DFT results

MACE-MPA-0 (machine-learned potential) predicts that a neutral oxygen interstitial defect (O_i) in AlB2-type hafnium diboride (24-atom cell, Hf-rich) has a formation enthalpy of 0.58 eV.

AM05 gives a neutral antimony-on-indium antisite defect (SbIn) in tetragonal In2GaAl3Sb6 (P-4m2, no. 115) (24-atom cell, from the pure elements) (remark: doubtful: it includes the strain energy of another functional's geometry) a formation enthalpy of 1.51 eV.

PET-MAD-S 1.6 (machine-learned potential) predicts that a neutral hydrogen interstitial defect (H_i) in cubic MgGa12 (Im-3, no. 204) (26-atom cell, Mg-rich) has a formation enthalpy of 1.09 eV.

MS0 predicts that a neutral vacant mercury site (VHg) (site 3 of 3) in triclinic CdHg5S6 (P1, no. 1) (24-atom cell, from the pure elements) (remark: doubtful: it includes the strain energy of another functional's geometry) has a formation enthalpy of 2.28 eV.

DFT-HSE06 gives a neutral Mn-on-Ni antisite in Bi2MnNiO6 (P21/c) (40-atom cell, from the pure elements) (remark: doubtful: it includes the strain energy of another functional's geometry) a formation enthalpy of -0.82 eV.

r2SCAN+D3(BJ) predicts that a neutral selenium self-interstitial (Se_i) in monoclinic Hf2S3Se (Pm, no. 6) (24-atom cell, from the pure elements) has a formation enthalpy of 2.09 eV.

MS-PBEl gives a neutral carbon interstitial defect (C_i) in trigonal Y3PtGa3Sn2 (P31m, no. 157) (27-atom cell, from the pure elements) (remark: doubtful: it includes the strain energy of another functional's geometry) a formation enthalpy of 1.67 eV.

DFT-PBEsol gives a neutral vacant sulfur site (VS) (next to 3 Mg and 3 Y) in trigonal MgY2S3 (P-3m1, no. 164) (24-atom cell, from the pure elements) a formation enthalpy of 4.18 eV.

optPBE-vdW gives a neutral nickel-on-platinum antisite defect (NiPt) (site 3 of 3) in tetragonal La2Pt4NiGa3 (P-4m2, no. 115) (30-atom cell, from the pure elements) (remark: doubtful: it includes the strain energy of another functional's geometry) a formation enthalpy of 0.81 eV.

r2SCAN+SOC predicts that a neutral zinc self-interstitial (Zn_i) in rhombohedral CdZn3S3Te (R3m, no. 160) (32-atom cell, from the pure elements) (remark: doubtful: it includes the strain energy of another functional's geometry) has a formation enthalpy of 1.70 eV.

DFT-PBEsol predicts that a neutral vacant potassium site (VK) (next to 4 F and 2 H) in tetragonal K3H2F (I4/mmm, no. 139) (30-atom cell, from the pure elements) has a formation enthalpy of 3.11 eV.

PET-OMAD-S (machine-learned potential) predicts that a neutral iridium self-interstitial (Ir_i) in tetragonal BaIrPdIn2 (P4/nmm, no. 129) (30-atom cell, from the pure elements) has a formation enthalpy of 1.26 eV.

PET-MAD-S 1.6 (machine-learned potential) predicts that a neutral N vacancy (next to 5 Ti and 1 V) in Ti3VC2N2 (Cm) (32-atom cell, from the pure elements) has a formation enthalpy of 2.59 eV.

DFT-PBEsol predicts that a neutral Mg interstitial in MgCd2S2Se (Cm) (36-atom cell, from the pure elements) has a formation enthalpy of 1.08 eV.

DFT-HSE06 predicts that a neutral vacant tungsten site (VW) (site 2 of 3) in tetragonal W5Mo3 (P4/mmm, no. 123) (32-atom cell, Mo-rich) (remark: doubtful: it includes the strain energy of another functional's geometry) has a formation enthalpy of 4.15 eV.

OFR2 predicts that a neutral K interstitial in KAgZrF6 (P312) (27-atom cell, from the pure elements) (remark: doubtful: it includes the strain energy of another functional's geometry) has a formation enthalpy of -2.07 eV.